DFT results

Q: What does PET-MAD-S 1.6 (machine-learned potential) give for ordered Mg0.75Cd0.25Te (P-43m)?
A: The ΔE_mix vs. F-43m CdTe and F-43m MgTe is -3.648 meV per atom.